DFT results

When gaseous LuF3 (name: lutetium trifluoride) is calculated with ωB97X-D3(BJ), the charge on the Lu atom from Hirshfeld population analysis (HPA) is 1.11 e and the Hirshfeld partial charge on each fluorine atom is -0.37 e.
When gaseous LuF2⁻ (singlet, anion of: lutetium difluoride) is calculated with ωB97X-D3(BJ), the charge on the Lu atom from Hirshfeld population analysis (HPA) is -0.17 e and the Hirshfeld partial charge on each fluorine atom is -0.41 e.
We ran ωB97X-D3(BJ) on gaseous LuF3⁺ (doublet, cation of: lutetium trifluoride) and found that its charge on the Lu atom from Hirshfeld population analysis (HPA) is 1.42 e, its least positive Hirshfeld partial charge among the fluorine atoms is -0.28 e, its most positive stockholder (Hirshfeld) charge of any F atom is -0.07 e, its Hirshfeld spin density on Lu is -0.01, its minimum Hirshfeld spin population on any F atom is 0.00 and its maximum Hirshfeld spin population on a single F atom is 0.51.
When gaseous LuF (name: lutetium monofluoride) is calculated with ωB97X-D3(BJ), the charge on the Lu atom from Hirshfeld population analysis (HPA) is 0.35 e and the charge on the F atom from Hirshfeld population analysis (HPA) is -0.35 e.
We ran ωB97X-D3(BJ) on gaseous LuBr⁻ (doublet, anion of: lutetium monobromide) (remark: more diffuse functions might bind the anion more) and found that its charge on the Lu atom from Hirshfeld population analysis (HPA) is -0.60 e, its charge on the Br atom from Hirshfeld population analysis (HPA) is -0.40 e, its Hirshfeld spin density on Lu is 0.99 and its Hirshfeld spin density on Br is 0.01.
When gaseous Lu(OH)3⁺ (doublet, cation of: trihydroxolutetium) is calculated with ωB97X-D3(BJ), the charge on the Lu atom from Hirshfeld population analysis (HPA) is 1.23 e, the lowest Hirshfeld charge on a single hydroxo ligand is -0.21 e, the highest Hirshfeld charge on an OH ligand is -0.01 e, the Hirshfeld spin density on Lu is -0.01, the lowest Hirshfeld spin population among the hydroxide ligands is 0.00 and the maximum spin population on an individual hydroxide ligand from Hirshfeld analysis is 0.51.
We ran ωB97X-D3(BJ) on gaseous LuF2⁺ (singlet, cation of: lutetium difluoride) and found that its charge on the Lu atom from Hirshfeld population analysis (HPA) is 1.55 e and its Hirshfeld partial charge on each fluorine atom is -0.28 e.
When gaseous LuI (name: lutetium monoiodide) is calculated with ωB97X-D3(BJ), the charge on the Lu atom from Hirshfeld population analysis (HPA) is 0.26 e and the charge on the I atom from Hirshfeld population analysis (HPA) is -0.26 e.
When gaseous LuMe3 (name: trimethyllutetium) is calculated with ωB97X-D3(BJ), the charge on the Lu atom from Hirshfeld population analysis (HPA) is 0.91 e and the sum of Hirshfeld atomic charges within each CH3 ligand is -0.30 e.
We ran ωB97X-D3(BJ) on gaseous LuI3 (name: lutetium triiodide) and found that its charge on the Lu atom from Hirshfeld population analysis (HPA) is 0.63 e and its Hirshfeld partial charge on each iodine atom is -0.21 e.